* Sb2Se3, sheet: HSE06 electron affinity 4.73 eV
* In2GaSe2S, 2D form, +1.5% uniaxial strain along a shortest lattice vector: LAK (remark: doubtful) electron affinity 4.09 eV
* Ge2MoCrSe6, 2D form: HSE06 (remark: not the ground state) electron affinity 4.72 eV
* SnGeRhVTe6, 2D form, +1.2% biaxial strain in its plane: r²SCAN (remark: doubtful) electron affinity 4.76 eV
* TaNbSe2S2I4, sheet, +3% uniaxial strain in its plane, at right angles to a shortest lattice vector, other dimensions held: PBEsol electron affinity 3.76 eV
* GaTe, 2D form, +3% uniaxial strain in its plane, at right angles to a shortest lattice vector: PBE electron affinity 4.00 eV
* GeSe, 2D form, +3% biaxial strain in its plane: PBEsol electron affinity 3.64 eV
* InS, 2D form, +1.2% uniaxial strain along a shortest lattice vector: r²SCAN electron affinity 4.35 eV
* SnW3Se6Te2, 2D form: LDA (remark: doubtful) electron affinity 4.57 eV
* GeSb2Te4, 2D form: rSCAN (remark: doubtful) electron affinity 4.24 eV
* MoS2, 2D form, +1% uniaxial strain along a shortest lattice vector: PBE0@PBE electron affinity 3.69 eV
* LaScGeI2, sheet: PBEsol (remark: doubtful) electron affinity 4.53 eV
* W2MoS6, 2D form, +4.8% uniaxial strain along a shortest lattice vector: r²SCAN electron affinity 4.31 eV
* Bi4SeTe5, sheet, -1% uniaxial strain along a shortest lattice vector: PBEsol+D3 (remark: doubtful) electron affinity 4.69 eV
* Bi3SbSeSTe4, 2D form: PBEsol (remark: doubtful) electron affinity 4.45 eV
* Pt3SeS5, sheet, +0.75% biaxial strain in its plane: HSE06@PBE (remark: doubtful) electron affinity 4.47 eV
* HfS2, 2D form: PBE electron affinity 5.11 eV
* TiSnF8, 2D form, +2% biaxial strain in its plane: HSEsol electron affinity 6.46 eV
* SbInSeTe2, 2D form: LDA (remark: doubtful) electron affinity 4.53 eV
* HfSTe, 2D form: PBE (remark: doubtful) electron affinity 5.20 eV
* WMoS4, 2D form: revPBE electron affinity 3.88 eV
* Mo3S4Se2, 2D form: PBE (remark: doubtful) electron affinity 4.42 eV
* HfZrS4, 2D form: LDA electron affinity 5.48 eV
* Zr2Se3S, sheet, +1.5% biaxial strain in its plane: MS2 (remark: doubtful) electron affinity 5.17 eV